We ran HSE06@PBE on the (10$\bar{1}$0) surface plane of wurtzite MgTe (15.8 Å slab) and found that its ionisation energy is 6.27 eV.
When neutral v$_{\mathrm{P}}$ (site 1 of 3) in In$_{3}$Al$_{2}$P$_{5}$ (indium aluminum phosphide) (No. 44) (30-atom supercell, referenced to the pure elements) is calculated with DFT-PBEsol, the ΔE$_{f}$ is 2.86 eV.